Simulation summary

## a Ge dangling bond (backed by two Ge and one Si) near the interface of SiO2 on relaxed Si0.25Ge0.75(001), 0.5 Å into the Si0.25Ge0.75 from interface 2, total charge 0, reaction: Ge-H + H′2 → Ge-H′ + HH′
HSE06 results
remark: one path at one site in one model; this method missed its lab check
initial state (IS) energy with the noninteracting neutral passivated defect and H₂ gas molecule as the reference: 0.07 eV
relative energy of the transition structure (zero: neutral passivated defect alone + gaseous H₂): 3.03 eV
energy of the reaction end point, taking the isolated charge-neutral passivated site plus H₂(g) as zero: 0.75 eV

## a Ga dangling bond (backed by three As) near the interface of Al2O3 on In0.5Ga0.5As(110), 1.2 Å into the In0.5Ga0.5As from interface 1, the upper (110) face of In0.5Ga0.5As against Al2O3, total charge 0, reaction: Ga-H + H′2 → Ga-H′ + HH′
r2SCAN results
remark: one path at one site in one model; not checked against measurements
initial state (IS) energy with the noninteracting neutral passivated defect and H₂ gas molecule as the reference: 0.59 eV
relative energy of the transition structure (zero: neutral passivated defect alone + gaseous H₂): 1.29 eV
energy of the reaction end point, taking the isolated charge-neutral passivated site plus H₂(g) as zero: 0.10 eV

## an N dangling bond (backed by three Al) near the interface of Al2O3 on Al0.25Ga0.75N(0001), 1.1 Å into the Al0.25Ga0.75N from interface 2, the N face, (000-1), of Al0.25Ga0.75N against Al2O3, total charge 0, reaction: N-H + H′2 → N-H′ + HH′
HSE06 results
remark: one path at one site in one model; not checked against measurements
initial state (IS) energy with the noninteracting neutral passivated defect and H₂ gas molecule as the reference: 1.00 eV
relative energy of the transition structure (zero: neutral passivated defect alone + gaseous H₂): 3.03 eV
energy of the reaction end point, taking the isolated charge-neutral passivated site plus H₂(g) as zero: 1.00 eV

## trivalent Si (one dangling bond, neighbors Ge, O and Si) near the interface between SiO₂ and (001)-oriented Si₀.₅Ge₀.₅ epitaxially strained to Si, 0.7 Å into the Si0.5Ge0.5 from interface 2, total charge 0, reaction: Si-H + H′2 → Si-H′ + HH′
HSE06 results
remark: one path at one site in one model; the reactants have a lower arrangement; this method missed its lab check
initial state (IS) energy with the noninteracting neutral passivated defect and H₂ gas molecule as the reference: 0.72 eV